Computed values

According to PBEsol on r2SCAN geometries, an K atom occupying an Nb site in amorphous NbN (mean over sites) (remark: not checked against measurements; a learned potential made the glass; some hops differ from the host atom's; only 2 sites gave a value; sites were chosen for an easy hop of the host's atom) has a binding energy with an adjacent niobium vacancy, positive when binding is favorable of 0.74 eV.